DFT results

Compound; Space group; Functional; Remark; Result
BaBiAlO4; P21/m; HSE; -; theoretical band-gap energy 4.13 eV
YMgCu2Ge2; P-3m1; r²SCAN; -; "reflectance dip wavelength 520 nm; reflectance at the local minimum of the reflection spectrum 42 %"
Sc2NiRh; P4/mmm; r²SCAN; -; "Sc–Ni nearest-neighbor distance 2.74 Å; Sc–Rh nearest-neighbor distance 2.77 Å"
Au3InGe; P21/m; r²SCAN; -; "intraband plasma frequency 5.41 eV; r.m.s. Fermi speed 8.19 ×10⁵ m/s; electrical resistivity times electron MFP 14.4 ×10⁻¹⁶ Ω m²; plasma frequency along the direction where it is lowest 4.98 eV; maximum plasma frequency 5.73 eV; figure of merit ρλ along the optimal transport axis 13.1 ×10⁻¹⁶ Ω m²"
Sc2Ir4GaSi3; P-4m2; r²SCAN; -; "modulus of rigidity 44.3 GPa; Young's modulus E 124 GPa; Poisson ratio 0.39; mass density 10.5 g/cc; bulk modulus of elasticity 195 GPa; universal elastic anisotropy (AU) 0.47"
RbCaVS4; P21/m; r²SCAN+rVV10; -; "average partial charge on rubidium by Bader partitioning 0.84 e; average partial charge on calcium by Bader partitioning 1.54 e; average partial charge on vanadium by Bader partitioning 1.60 e; average partial charge on sulfur by Bader partitioning -1.00 e"
Sr2PbCdCl8; P2/m; r²SCAN+rVV10; -; "electron mass parallel to the b-axis 0.50 m0; effective mass mn* for electrons 13° away from the c axis 1.2 m0; electron effective mass m* along a direction tilted 13° from the reciprocal axis a* 9.8 m0"
BaNp4O12; C2/m; r²SCAN+U; -; "O 2p orbital occupancy per atom 4.5; centroid of the occupied O 2p PDOS (E_VBM = 0) -2.84 eV"
La3AcH8; Pm-3m; r²SCAN; -; "mean Bader basin volume V_Bader of La 24.6 Å^3; mean Bader basin volume V_Bader of Ac 27.9 Å^3; mean Bader basin volume V_Bader of H 10.8 Å^3"
CuHPO3·2H2O; P212121; r²SCAN; -; theoretical minimum direct band gap 1.70 eV
C-type Pm2O3; -; r²SCAN shifted to the HSE06 gap; 4f levels left out; "n∞ 1.94; optical dielectric constant 3.76; index of refraction at 589 nm 1.98; V-number 38; direct-transition absorption onset at α = 1 × 10⁴ cm⁻¹ 5.25 eV; theoretical E_onset − Eg 0.06 eV"
LaRhSbO6; P312; HSE; -; "largest absolute integrated magnetization in any Rh atomic sphere 0.56 μB; largest absolute integrated magnetization in any O atomic sphere 0.12 μB"